| Formula | Symmetry | Functional | Speed of sound (shear waves, polycrystal) [km s⁻¹] | θ_D from the mean sound velocity [K] |
|---|---|---|---|---|
| tetragonal C1 In4 S2 Si1 | I-42m | PET-OMAD-S+D3(BJ) (machine-learned potential) | 2.513 | 294.3 |